{"compound": "the reaction H2* → 2 H* on Ir(111) precovered with 2.5 Me-amd per nm²", "system": "1.61 nm² cell, Me-amd: N,N'-dimethylacetamidinate", "method": "RPBE//rev-vdW-DF2", "remark": "not checked against measurements", "reaction energy E_rxn, non-interacting separate adsorbates [eV]": -0.62}
{"compound": "dissociation of adsorbed CH3N(CH3)CH2C(CH3)O into adsorbed CH3N(CH3)CH2C(CH2)O and H on Ni/Si-terminated NiSi(010) (b < a < c setting)", "method": "optB88-vdW//rev-vdW-DF2", "remark": "not checked against measurements", "reaction energy E_rxn, non-interacting separate adsorbates [eV]": 0.52}
{"compound": "reaction Ni(CH2CHCH2)(Cp)* → Ni(cyclo[CCHCHCHCH])(CH2CHCH2)* + H* on Al/Ni-terminated NiAl(110) precovered with 12.8 Al per nm²", "system": "0.94 nm² surface supercell", "method": "optB88-vdW//rev-vdW-DF2", "remark": "this method puts whole depositions too far uphill; the surface itself rearranges; an adsorbate's ring lies on the surface, and has nearly left its metal; an adsorbed state may be short-lived", "reaction energy E_rxn, non-interacting separate adsorbates [eV]": -0.01}
{"compound": "reaction Al(CH3CH(CH2)CH3)2(iPr-amd)* → Al(CH3CH(CH2)CH3)2* + iPr-amd* on Al/Cu-terminated θ-CuAl2(101)", "system": "iPr-amd: N,N'-diisopropylacetamidinate", "method": "r²SCAN+rVV10//rev-vdW-DF2", "remark": "this method puts whole depositions too far uphill", "reaction energy E_rxn, non-interacting separate adsorbates [eV]": -0.28}